a-In–Ga–Zn–O with cation ratio In:Ga:Zn = 2:1:3, O atom (neighbours In at 2.06 Å (which has 6 O), In at 2.09 Å (6 O), In at 2.16 Å (6 O); 3.84 Å from the defect) at an O vacancy holding one H (charge -1; as H on metal; the missing O was bonded to 1 In and 3 Zn; nearest metals In at 1.6 Å, Zn at 2.0 Å, Zn at 2.0 Å, Zn at 2.2 Å and Zn at 3.1 Å) by r2SCAN ΔSCF (remark: not checked against measurements; a learned potential made the glass; it may ionize in a larger cell; metals trap two of the electrons, and in HSE06 such forms are almost never as stable as charge +1; without the cell's charged background, about 0.2 eV higher per unit of positive charge) -> O 1s core-level shift (CLS) from the mean O binding energy in the pristine film -0.96 eV